Simulation summary

| compound | symmetry | case | functional | remark | result |
|---|---|---|---|---|---|
| Na3SbSe4 | I-42m | - | HSE06 | - | calculated bandgap 2.51 eV |
| Ba2PdPtH8 | C2/m | - | PET-MAD-S 1.6 (machine-learned potential) | - | modulus of rigidity (Hill average) 12.56 GPa; Young's modulus (Voigt–Reuss–Hill average) 33.21 GPa; Poisson's ratio (Voigt–Reuss–Hill average) 0.321; vL (polycrystal) 2.886 km s⁻¹; speed of sound (shear waves, polycrystal) 1.481 km s⁻¹; θD from elastic constants 204.3 K |
| Al₃ZnCa₃Ge₂ | P6̄2m, No. 189 | - | AM05 | - | density of states within about 0.2 eV of the Fermi energy 0.349 states/eV per atom |
| Cu₂CaSi | P6₃/mmc, No. 194 | - | r2SCAN+SOC | - | E_form -0.34 eV atom⁻¹ |
| SrP | P6̄m2, No. 187 | - | HSE06 | - | calculated minimum direct energy gap 1.754 eV |
| PdAgP | F4̄3m, No. 216 | - | r²SCAN | - | E_form -0.05 eV atom⁻¹ |
| Al₃Au₂ | P3̄m1, No. 164 | - | PET-MAD-S 1.6 (machine-learned potential) | - | atomic volume 17.6 A^3/atom |
| As2Al2N3P | Pmm2 | - | HSE06 | - | calculated bandgap 0.00 eV |
| MgAgPdPt | Pmmm, No. 47 | - | HSE06 | - | lowest q = 0 optical phonon frequency ν_opt (minus sign if imaginary) 100.9 cm⁻¹ |
| MgCd2PbSSe3 | Pm | - | HSE06 | - | calculated bandgap 1.21 eV |
| ordered Ga₀.₂₅Al₀.₂₅In₀.₅Sb₀.₂₅As₀.₇₅ | Pmm2, No. 25 | - | r²SCAN | - | electron band mass 0.05 m_e |
| Fe₂Ba₃S₆ | I4/mmm, No. 139 | - | optPBE-vdW | not the ground state | density of states within about 0.4 eV of the Fermi energy 0.706 states/eV per atom; spin polarisation near the Fermi level -61.84 %; largest on-site spin moment 3.301 Bohr magnetons |
| PtTi₂HfS₈ | C2/m, No. 12 | - | r²SCAN | - | K0 49 GPa |
| AuAgTe₂ | C2/m, No. 12 | - | vdW-DF3-opt1 | - | atomic volume 25.8 A^3/atom |
| monoclinic arsenic(III) selenide | P2₁/c, No. 14 | ε_biax = +0.75% in the (010) plane | r2SCAN+D3(BJ) | without LO-TO splitting | highest optical phonon frequency at Γ 283 cm⁻¹ |
| BaHBrCl | Pm, No. 6 | 2 GPa | r²SCAN | - | calculated minimum direct energy gap 5.675 eV |
| BiAg₂NaBr₄Cl₂ | P1, No. 1 | - | PBEsol | - | E_form -0.88 eV atom⁻¹ |
| ZnYCa | I4mm, No. 107 | - | SevenNet-l3i5 (machine-learned potential) | - | lowest q = 0 optical phonon frequency ν_opt (minus sign if imaginary) 96.34 cm⁻¹ |
| ZrSi2C3 | Imm2 | +3% uniaxial strain along [010] | PBEsol | - | atomic volume 12.1 A^3/atom |
| AgCuPS4 | I-4 | -1.5% biaxial strain in the (001) plane | r²SCAN | without LO-TO splitting | highest optical phonon frequency at Γ 531 cm⁻¹ |
| InNiSe2 | P-6m2 | - | SOGGA | - | atomic volume 20.6 A^3/atom |
| ordered Sc₀.₅In₀.₂₅Ga₀.₂₅N | Amm2, No. 38 | uniaxially strained by -1.2% along [100] | AK13 | - | calculated minimum direct energy gap 2.838 eV |
| AlLi₃P₂ | Ibam, No. 72 | - | PBEsol | - | atomic volume 16.0 A^3/atom |
| ZnRb₂O₂ | I4/mmm, No. 139 | - | SevenNet-0 (machine-learned potential) | - | stiffness matrix element C44 9.88 GPa; Poisson's ratio (Voigt–Reuss–Hill average) 0.265; vL (polycrystal) 3.152 km s⁻¹; speed of sound (shear waves, polycrystal) 1.782 km s⁻¹; θD from elastic constants 202.8 K |
| PdV₂ | P4/nmm, No. 129 | 2 GPa | PBEsol | without LO-TO splitting | highest optical phonon frequency at Γ 336 cm⁻¹ |
| ordered RhGa₀.₂₅Al₀.₇₅ | P4/mmm, No. 123 | - | AM05 | - | density of states within about 0.2 eV of the Fermi energy 0.328 states/eV per atom |
| chromium diarsenide | C2/m, No. 12 | - | PET-OMat-S (machine-learned potential) | - | lowest q = 0 optical phonon frequency ν_opt (minus sign if imaginary) 124.7 cm⁻¹ |
| RbNaSe | P4/nmm, No. 129 | - | HSE06 | - | E_form -0.92 eV atom⁻¹ |
| Y₂B₂O₄SeS | Cm, No. 8 | - | DD-PBE0+SOC | - | calculated bandgap 4.30 eV |
| MoTi₃N₂ | Imma, No. 74 | at the lattice parameters of HfTi₃N₂ | r²SCAN | - | average nearest-neighbor distance ⟨dNN⟩ 2.092 Å; average distance from the Mo site to its 3 nearest neighbors 2.168 Å |
| ordered Hf₂AlSi₁.₅Ge₀.₅ | Cm, No. 8 | - | vdW-DF-cx | doubtful: it includes the strain energy of another functional's geometry | Hf₂AlSi₂–Hf₂AlGe₂ mixing energy (Immm endmembers as reference) 3.294 meV/atom |
| PtNi₃Ti | Cm, No. 8 | - | SevenNet-l3i5 (machine-learned potential) | - | K0 189 GPa |